Task: estimate the strained cells' levels (r2SCAN, without spin-orbit coupling) result for Ru2HfSi [Fm-3m] (temperature: 900, bands: hse06, carriers: holes, doping: 19).
Answer: deformation potential E_def of the valence band 3.1 eV